Computed values

PBEsol+DMFT run on Ta3Pd (Pm-3n) finished: largest local d moment surviving at long times in the paramagnet = 0.022 μB, instantaneous d-shell moment (maximum over sites) = 0.894 μB, quasiparticle mass renormalization = 1.007
PBEsol+DMFT run on Pt2SiSnTi2 (P-4m2) finished: largest local d moment surviving at long times in the paramagnet = 0.048 μB, instantaneous d-shell moment (maximum over sites) = 1.603 μB
PBEsol+DMFT run on FeMn2Ti3 (P4/mmm), +1.5% (001) biaxial strain finished: largest local d moment surviving at long times in the paramagnet = 0.456 μB, instantaneous d-shell moment (maximum over sites) = 1.962 μB, quasiparticle mass renormalization = 1.412
PBEsol+DMFT run on TaTi2SiC4 (P3m1) finished: largest local d moment surviving at long times in the paramagnet = 0.093 μB, instantaneous d-shell moment (maximum over sites) = 1.474 μB, quasiparticle mass renormalization = 1.037
PBEsol+DMFT run on PtNi5 (P-6m2), +1.5% biaxial strain in the (0001) plane, other dimensions held finished: largest local d moment surviving at long times in the paramagnet = 0.451 μB, instantaneous d-shell moment (maximum over sites) = 1.053 μB, quasiparticle mass renormalization = 2.549
PBEsol+DMFT run on BaRhAsO6 (P312) finished: largest local d moment surviving at long times in the paramagnet = 1.281 μB, instantaneous d-shell moment (maximum over sites) = 1.810 μB
PBEsol+DMFT run on FeIr2Rh2 (Cm) (remark: not the ground state) finished: largest local d moment surviving at long times in the paramagnet = 2.130 μB, instantaneous d-shell moment (maximum over sites) = 2.577 μB
PBEsol+DMFT run on F6NbZn (P312), +0.8% (0001) biaxial strain finished: largest local d moment surviving at long times in the paramagnet = 0.931 μB, instantaneous d-shell moment (maximum over sites) = 1.326 μB
PBEsol+DMFT run on Ge2Si2TaTi (C2), with the lattice vectors of ZrTiGe2Si2 finished: largest local d moment surviving at long times in the paramagnet = 0.072 μB, instantaneous d-shell moment (maximum over sites) = 1.625 μB, quasiparticle mass renormalization = 1.051
PBEsol+DMFT run on MnS (Cmc21), with the lattice vectors of MnSe finished: largest local d moment surviving at long times in the paramagnet = 4.824 μB, instantaneous d-shell moment (maximum over sites) = 4.842 μB
PBEsol+DMFT run on Ba2Ge2RhRu (P-4m2), uniaxially strained by +1% along [100] finished: largest local d moment surviving at long times in the paramagnet = 0.055 μB, instantaneous d-shell moment (maximum over sites) = 1.431 μB, quasiparticle mass renormalization = 1.042
PBEsol+DMFT run on Al5MoPtTi (Pmm2) finished: largest local d moment surviving at long times in the paramagnet = 0.218 μB, instantaneous d-shell moment (maximum over sites) = 1.713 μB, quasiparticle mass renormalization = 1.125
PBEsol+DMFT run on CoInNiSc (F-43m), with the lattice vectors of ScIrCoIn finished: largest local d moment surviving at long times in the paramagnet = 0.750 μB, instantaneous d-shell moment (maximum over sites) = 1.541 μB, quasiparticle mass renormalization = 2.191
PBEsol+DMFT run on NiTe5 (P2/m) finished: largest local d moment surviving at long times in the paramagnet = 0.081 μB, instantaneous d-shell moment (maximum over sites) = 1.011 μB, quasiparticle mass renormalization = 1.087
PBEsol+DMFT run on L12 CrNi3 (Pm-3m), uniaxially strained by -2% along [001] finished: largest local d moment surviving at long times in the paramagnet = 2.679 μB, instantaneous d-shell moment (maximum over sites) = 3.182 μB
PBEsol+DMFT run on Ta4WMo (P4/mmm) finished: largest local d moment surviving at long times in the paramagnet = 0.092 μB, instantaneous d-shell moment (maximum over sites) = 1.711 μB, quasiparticle mass renormalization = 1.021